Compound; Space group; System; Theory; Remark; Ionisation energy [eV]
InAsS3; -; P substitutional on As (P_As) in a sheet, site fraction 1/4; DFT-LDA; -; 5.99
SnTeS4; #31; two-dimensional (2D) nanosheet, 2L; HSE06+D3(BJ); -; 6.28
Fr3FeF6; Fm-3m; (110) surface, 13.5 Å film; hybrid DFT (HSE06); -; 6.96
LaI3; Cmcm; sheet, 2 layers; TASK; -; 6.33
Sr2CdSb2 (100) surface; #36; 9.5 Å thick; DFT-LDA; -; 4.05
Pb3Sn2Se5; -; (010) film, about 9 Å thick ({100} on the underlying cubic axes), with Mg for the outermost Sn; DFT (PBEsol); -; 4.50
CaFAt; P4/nmm; sheet, 3 layers; HSEsol; -; 6.33
ScCuOS (100) surface; #129; 10.8 Å thick; hybrid DFT (HSE06); doubtful: the cells may differ in a second way, such as a distortion that only some of them made, so their differences needn't come from the stated change; 4.70